DFT results

## a-Si₃N₄ with 4.3 NH₂/nm² and 4.3 NH/nm², reaction Ru(tmm)(CO)3 → Ru(tmm)(CO)2* + CO (Ru(tmm)(CO)3 = tricarbonyl(trimethylenemethane)ruthenium) at a full inhibitor layer of methanesulfonic acid (bound by MeSO3H + NH2* → CH3SO3* + NH3; 3.4 per nm²), 1.16 nm² slab cell, gas phase at 10 Pa
transition-state theory on ωB97M-V//r2SCAN+rVV10 results
remark: not checked against measurements; from a constrained structure, not a true saddle; its edge-sharing tetrahedra may be unusually reactive; one patch of a glass that a learned potential made; the slab has a lower form; with estimated vibrations
log10 k_fwd (k_fwd in s⁻¹, adsorbed reactant) at 250 °C: -22.1

## reaction Rh(acac)(cod)* → Rh(cyclo[CH2CH2CHCHCH2CHCHCH])(acac)* + H* on Rh(111) precovered with 1.3 acac per nm², 1.57 nm² cell, acac: acetylacetonate, cod: 1,5-cyclooctadiene
rev-vdW-DF2 results
remark: this method missed its lab check on clean surfaces' barriers; any barrier to entering the layer is left out
Ea,app (from the gas-phase reactant): -1.57 eV

## W(110) with 0.9 F/nm² on the terrace, etch step *WOF + *F → WOF2(g) (the W is an adatom, and takes F from the terrace), 1.13 nm² supercell
RPBE//r2SCAN+rVV10 results
remark: not checked against measurements; a structure isn't fully relaxed; its electronic state is in doubt; the open-shell product is less sure
energy of reaction with the products at infinite separation: 3.82 eV
product desorption energy: 3.11 eV
product desorption energy, starting from its lowest-energy adsorption mode found: 3.56 eV

## Al₂O₃ layer on the (110) surface of In₀.₅Ga₀.₅As, In atom (bonded to 4 As at 2.61 to 2.62 Å; 7.1 Å into the In0.5Ga0.5As from the interface) in a stack
r2SCAN ΔSCF on HSE06 geometries results
remark: atoms' shifts narrowly missed their lab check; one small model of the interface; the alloy is an ordered stand-in
ΔEB(In 3d) referenced to the average line position inside the In₀.₅Ga₀.₅As: 0.03 eV

## amorphous mixed oxide of indium, gallium and zinc in the atomic proportions 5:1:3, In atom (bonded to 5 O at 2.07 to 2.17 Å) (the higher in coupling of 2 such), sample 4, generated by quenching, no defect introduced
r2SCAN results
remark: such values missed their lab check, which had only other elements; a learned potential made the glass
indium-115 quadrupolar coupling C_Q: 269 MHz
asymmetry parameter η of the electric field gradient tensor: 0.65

## H-covered Si(001)-2×1, strained by −1.5% in its plane, reaction H* + H* → H2(g) (recombinative desorption; both atoms leave one Si atom) with both atoms from the first of two neighbouring top atoms that aren't dimerised (SiH-H and SiH-H), 2.29 nm² cell
r2SCAN+rVV10 results
remark: this method missed its lab check on barriers; a higher saddle may lie on the way
activation barrier: 2.13 eV
backward barrier from the adsorbed products: 0.48 eV

## GaN(0001), with OH on three in four of the top Ga atoms and H2O on the rest, reaction OH* + BuSH → SBu* + H2O (BuSH = butanethiol), 1.05 nm² cell
r2SCAN+rVV10 results
remark: other bonds change too; the polar slab has an unscreened field; the slab has a lower form
Ga-S distance of the bond formed in the reaction, in the product geometry: 2.27 Å

## Cl₂ on fluorinated wurtzite ZnO(10-10) with 11.9 F/nm², adsorbed as the whole molecule, 0.75 per square nanometre
ωB97M-V//r2SCAN+rVV10 results
remark: not checked against measurements; the surface is metastable, as it has a lower form
E_ads (negative for stable adsorption): -0.35 eV

## gas-phase dissociative ionization e⁻ + Rh(acac)(chd) → Rh(acac) + chd⁺ + 2 e⁻, acac: acetylacetonato, chd: 1,3-cyclohexadiene
ωB97M-V//ωB97X-D3(BJ) results
remark: not checked against measurements; a ground state's spin is unsure; spin-contaminated
0 K thermochemical threshold energy: 10.87 eV

## O-vacancy defect near the interface of an amorphous SiO₂ film on amorphous InGaZnO₄ (model #2), site with 1 In, 1 Si and 1 Zn neighbors in amorphous InGaZnO₄, 0.5 Å away from interface 1
HSE06 results
remark: one site in one model
integrated spin density in charge state +1: 1 μB
shortest interatomic distance across the vacant site, Zn-In, for charge state q = +1: 3.37 Å
Hirshfeld spin on the main spin-bearing atom, In, q = +1: 0.31 μB

## 2×1-reconstructed Si₀.₅Ge₀.₅(100) surface, one H on each dimer atom, after it has adsorbed 2.4 HCl per nm², 1.23 nm² supercell
r2SCAN+rVV10 results
remark: a rebuilt layer, which a real surface needn't reach; one random arrangement of the alloy
mean Bader charge before modification of surface Ge bonded to 1 H of the added atoms: 0.14 e
mean Bader charge of surface Ge bonded to 1 added H, after modification: 0.53 e
mean length of the intact back bonds to Ge, Si before the modification (surface Ge bonded to 1 H of the added atoms): 2.424 Å
mean length of the intact back bonds to Ge, Si after the modification (surface Ge bonded to 1 H of the added atoms): 2.397 Å

## the gas-phase reaction Mn(iPr-amd)2 + H2O → Mn(OH)(iPr-amd) + HiPr-amd, iPr-amd: N,N'-diisopropylacetamidinato
ωB97M-V//PBE0-D3(BJ) results
remark: not checked against measurements
reaction enthalpy change, ΔH_rxn (298 K): 53.7 kJ/mol
G(products) − G(reactants) at 298 K and 1 bar: 38 kJ/mol
G(products) − G(reactants) at 500 K and 1 bar: 25 kJ/mol
G(products) − G(reactants) at 700 K and 1 bar: 11 kJ/mol

## adsorbed CH₂N on Ru(10-11)
rev-vdW-DF2 results
remark: this method missed its lab check
ΔEf (vs. CH₄(g), NH₃(g), H₂(g)): 0.37 eV

## aqueous Si–O hydrolysis (cluster: Si(OSiH₃)F₂-OSiH₃, model for: SiO₂, reagent: H2O, assisting species: HF), 3 extra explicit H2O, [etchant] = 1 M, associative alternative to the lowest pathway found
LC-ωPBE-D3(BJ)/SMD//B3LYP-D4 results
remark: this method missed its lab check
ΔG‡ at 25 °C (maximum rise in G from the reactants or any prior minimum): 64.0 kJ/mol

## near-interface oxygen vacancy in a-HfO₂/a-InGaZnO₄, site with 1 Ga, 2 In and 1 Zn neighbors in amorphous InGaZnO₄, 6.4 Å away from interface 1
HSE06 results
remark: one site in one model; one charge is only metastable; the defect moves or rebonds away from this site; not converged with the cell's size; a lower structure may be missing; this method missed its lab check
(+2/+1) charge transition level above the VBM of amorphous InGaZnO₄: 4.54 eV
conduction band minimum of amorphous InGaZnO₄ minus the (+2/+1) charge transition level: -1.91 eV
(+2/+1) charge transition level above the VBM of amorphous HfO₂: 4.30 eV
conduction band minimum of amorphous HfO₂ minus the (+2/+1) charge transition level: 1.25 eV

## Ni₁₂Y₂P₇ in P-6, at the r2SCAN equilibrium geometry
r2SCAN results
vF (Fermi-surface average): 2.13 ×10⁵ m/s